SrYAgS3 in C2/m
functional: r²SCAN
closest Ag–S contact distance: 2.52 Å
closest Y–S contact distance: 2.75 Å
closest Sr–S contact distance: 3.00 Å

Sr2YPt4Ga3 in P-4m2
functional: r²SCAN
closest Pt–Ga contact distance: 2.54 Å
closest Y–Pt contact distance: 2.78 Å
closest Sr–Ga contact distance: 3.33 Å

La2Mn2Fe15 in R-3m
functional: r²SCAN
smallest iron–iron separation d_min: 2.48 Å
smallest manganese–manganese separation d_min: 2.54 Å
closest La–Mn contact distance: 3.06 Å

CuCrTiS4 in Ima2
functional: r²SCAN
closest Cu–S contact distance: 2.25 Å
closest Cr–S contact distance: 2.41 Å
closest Ti–S contact distance: 2.42 Å

ErAuSn in P6_3mc
functional: r²SCAN
closest Au–Sn contact distance: 2.80 Å
closest Er–Au contact distance: 2.94 Å

RbMgScCl6 in P-31c
functional: r2SCAN+rVV10
closest Sc–Cl contact distance: 2.49 Å
closest Mg–Cl contact distance: 2.50 Å
closest Rb–Cl contact distance: 3.24 Å

TlCuHgS2 in P2/c
functional: r2SCAN+rVV10
closest Cu–S contact distance: 2.13 Å
closest Hg–S contact distance: 2.58 Å
closest Tl–S contact distance: 3.12 Å

ZrNb2Al in Cmcm
functional: r²SCAN
closest Nb–Al contact distance: 2.75 Å
smallest niobium–niobium separation d_min: 2.75 Å
closest Zr–Al contact distance: 2.85 Å

CaNi6As4 in P-6m2
functional: r²SCAN
closest Ni–As contact distance: 2.33 Å
closest Ca–As contact distance: 2.88 Å

Ca2NiPt3Sn4 in P-4m2
functional: r²SCAN
closest Ni–Sn contact distance: 2.61 Å
closest Pt–Sn contact distance: 2.61 Å
closest Ca–Sn contact distance: 3.42 Å

Mg4HfIn7 in P-3m1
functional: r²SCAN
closest Mg–In contact distance: 3.06 Å
closest Hf–In contact distance: 3.11 Å

PtInSb in F-43m
functional: r²SCAN
closest Pt–In contact distance: 2.80 Å
closest Pt–Sb contact distance: 2.80 Å

Sr7V4Te12O41 in P-1
functional: r²SCAN
closest V–O contact distance: 1.63 Å
closest Te–O contact distance: 1.84 Å
closest Sr–O contact distance: 2.44 Å

Mg3CuAg2 in P4/mmm
functional: r²SCAN
closest Mg–Cu contact distance: 2.73 Å
closest Mg–Ag contact distance: 2.85 Å

Co7NiP4 in Pm
functional: r²SCAN
closest Co–P contact distance: 2.10 Å
closest Ni–P contact distance: 2.24 Å

C8H8Br4 in P2_1/c
functional: r2SCAN+rVV10
closest C–H contact distance: 1.09 Å
smallest carbon–carbon separation d_min: 1.34 Å
closest C–Br contact distance: 1.90 Å

Ba3Pd7Ag2 in R-3m
functional: r²SCAN
closest Pd–Ag contact distance: 2.77 Å
smallest palladium–palladium separation d_min: 2.80 Å
closest Ba–Pd contact distance: 3.21 Å
closest Ba–Ag contact distance: 3.27 Å

C17H13N3OS in P2_1/m
functional: r2SCAN+rVV10
closest H–N contact distance: 1.02 Å
closest C–H contact distance: 1.08 Å
closest C–N contact distance: 1.16 Å
closest C–O contact distance: 1.33 Å
smallest carbon–carbon separation d_min: 1.34 Å
closest C–S contact distance: 1.72 Å

Mg4ZrAg5 in P4/mmm
functional: r²SCAN
closest Mg–Ag contact distance: 2.84 Å
closest Zr–Ag contact distance: 3.01 Å

TlCu2SnCl8 in P-1
functional: r2SCAN+rVV10
closest Cu–Cl contact distance: 2.22 Å
closest Sn–Cl contact distance: 2.39 Å
closest Tl–Cl contact distance: 3.16 Å

YbLuRh4 in F-43m
functional: r²SCAN
smallest rhodium–rhodium separation d_min: 2.63 Å
closest Lu–Rh contact distance: 3.08 Å
closest Yb–Rh contact distance: 3.08 Å

La5Mg24 in I-43m
functional: r²SCAN
smallest magnesium–magnesium separation d_min: 2.95 Å
closest La–Mg contact distance: 3.33 Å

Ca2Cu2Zn in Immm
functional: r²SCAN
closest Cu–Zn contact distance: 2.51 Å
closest Ca–Cu contact distance: 3.07 Å

InNb6S8 in P-3
functional: r²SCAN
closest Nb–S contact distance: 2.46 Å
closest In–S contact distance: 3.23 Å

PbO in Cmcm
functional: r2SCAN+rVV10
closest Pb–O contact distance: 2.22 Å

Sr8ZnSn2 in C2/m
functional: r²SCAN
closest Sr–Sn contact distance: 3.36 Å
closest Sr–Zn contact distance: 3.37 Å

(XeF2)(IF5) in I4/m
functional: r2SCAN+rVV10
closest I–F contact distance: 1.85 Å
closest Xe–F contact distance: 2.03 Å

ZrGa3Al2 in Cmmm
functional: r²SCAN
closest Ga–Al contact distance: 2.79 Å
closest Zr–Ga contact distance: 2.79 Å

CsTlMn2Br6 in C2/c
functional: r2SCAN+U+rVV10
closest Mn–Br contact distance: 2.47 Å
closest Tl–Br contact distance: 3.23 Å
closest Cs–Br contact distance: 3.62 Å

TaNb6 in I4/mmm
functional: r²SCAN
smallest niobium–niobium separation d_min: 2.85 Å
closest Ta–Nb contact distance: 2.87 Å

Ba2MgIn4Al3 in P-4m2
functional: r²SCAN
closest In–Al contact distance: 2.75 Å
closest Mg–In contact distance: 2.89 Å
closest Ba–Al contact distance: 3.63 Å

C7H5MnNO5 in P2_1/c
functional: r2SCAN+rVV10
closest H–O contact distance: 0.98 Å
closest H–C contact distance: 1.08 Å
closest C–O contact distance: 1.25 Å
closest N–C contact distance: 1.34 Å
smallest carbon–carbon separation d_min: 1.38 Å
closest Mn–O contact distance: 2.13 Å